Calculated properties

hexagonal CsLuSe2 in P63/mmc; HSEsol; volume per atom 30.2 Å³ per atom
cubic PaNiIn in F-43m; r²SCAN; computed VBM–CBM gap 0.22 eV
Hg2AsBr in Pmma; HSE06+D3; computed minimum vertical gap between the valence and conduction bands 1.27 eV; ρ 7.71 g/cc
tetragonal ruthenium diselenide (RuSe2) in I-42d; r²SCAN; magnetic moment per atom 0.00 μB per atom
CuAu-I ordered InGaAs2; r²SCAN; volume per atom 25.5 Å³ per atom
rhombohedral Sm2Mg3Hg in R-3m; r²SCAN; ρ 6.34 g/cc; energy above the lowest-energy combination of other phases 41 meV per atom; electronic density of states at the Fermi level N(EF) 0.82 per eV per atom
monoclinic NiMn2F6 in C2/c; r2SCAN+U; volume per atom 11.7 Å³ per atom
Pb2SeF2 in P-3m1; r2SCAN+rVV10; volume per atom 21.8 Å³ per atom
orthorhombic KTiF5 in Imma; r2SCAN+U; volume per atom 15.5 Å³ per atom
monoclinic K7Sr2Ni in C2/m; r²SCAN; maximum local magnetic moment 0.39 μB; spontaneous magnetization 0.00 T; absolute value of the spin polarization at EF 0.0 %
monoclinic strontium oxide (SrO) in Pm; r²SCAN; ρ 4.43 g/cc; energy above the lowest-energy combination of other phases 158 meV per atom; atomisation energy per atom 5.14 eV atom⁻¹ [experiment: SrO (Fm-3m): cohesive energy 5.2 eV per atom (atomization enthalpy at 298 K, from measured heats, thermochemical cycle); SrO (rock-salt, Fm-3m): density 5.1 g/cm³]
tetragonal K2MgCd7 in I4/mmm; r²SCAN; E_f -0.07 eV atom⁻¹
Sr2BeCrN4 in I-4; r²SCAN; volume per atom 13.1 Å³ per atom
monoclinic Sr3Pt17Au5 in C2/m; GGA-PBEsol; magnetic moment per atom 0.00 μB per atom
orthorhombic LiBaBr3 in Pnma; HSEsol; E_f -2.14 eV atom⁻¹
CsF in P63/mmc; r2SCANh; E_f -2.83 eV atom⁻¹ [experiment: CsF (Fm-3m): formation enthalpy -131.7 kcal/mol, or -2.856 eV/atom (from solid metal and gaseous halogen)]
tetragonal KGaTe2 in I4/mcm; r2SCAN+rVV10; ρ 4.80 g/cc; atomisation energy per atom 3.08 eV atom⁻¹
rhombohedral Cs4BiSbCl12 in R-3m; r2SCAN+rVV10; ρ 3.77 g/cc; energy above the lowest-energy combination of other phases 13 meV per atom; atomisation energy per atom 3.07 eV atom⁻¹
orthorhombic LiLuO2 in Pca21; r²SCAN; E_f -3.08 eV atom⁻¹
rhombohedral Sc2Fe3Co in R-3m; GGA-PBE; volume per atom 14.2 Å³ per atom
monoclinic SiI2F2 in P21/m; r2SCAN+D4; volume per atom 33.8 Å³ per atom
orthorhombic Lu3Pt4Ge4 in Immm; r²SCAN; volume per atom 17.9 Å³ per atom
monoclinic NaYFe2O4 in C2/m; r2SCAN+U; ρ 4.55 g/cc; energy above the lowest-energy combination of other phases 103 meV per atom
LiMnWF6 in P-421m; r2SCAN+U; E_f -2.78 eV atom⁻¹